Crystal, System, Method, Remark, Quadrupole coupling C_Q of ⁷¹Ga [MHz]
amorphous form of InGaZnO4, "Ga atom (bonded to 4 O at 1.81 to 1.88 Å), defect-free, melt-quenched sample 7", HSE06 on r2SCAN geometries, such values missed their lab check; a learned potential made the glass, 9.2
non-crystalline In-Ga oxide of metal composition In:Ga = 1:5, "Ga atom (bonded to 4 O; 2.76 Å from the defect) at an O vacancy holding one H (charge +1; as H on metal; the missing O was bonded to 3 Ga; nearest metals Ga at 1.8 Å, Ga at 2.2 Å, Ga at 2.3 Å, Ga at 2.8 Å and Ga at 3.4 Å)", HSE06 on r2SCAN geometries, such values missed their lab check; a learned potential made the glass, 22.0
amorphous indium gallium zinc oxide with an atomic ratio of In:Ga:Zn = 1:3:2, "Ga atom (bonded to 4 O at 1.81 to 1.89 Å) (the higher in coupling of 2 such), defect-free, melt-quenched sample 7", r2SCAN with semicore states, "such values missed their lab check; a learned potential made the glass; the sign means little, as η is near 1", 15.2
amorphous form of Ga2O3, "Ga atom (bonded to 5 O; 3.99 Å from the defect) at an O vacancy holding one H (charge -1; as H on metal; the missing O was bonded to 3 Ga; nearest metals Ga at 1.6 Å, Ga at 1.6 Å, Ga at 2.1 Å, Ga at 3.3 Å and Ga at 3.4 Å)", LAK on r2SCAN geometries, "such values missed their lab check; a learned potential made the glass; metals trap two of the electrons, and in HSE06 such forms are almost never as stable as charge +1", 13.7